Calculations on Cs2CaTa2O7 (Imm2) with DFT (r2SCAN) yield a mean atomic volume of 16.1 Å³ per atom.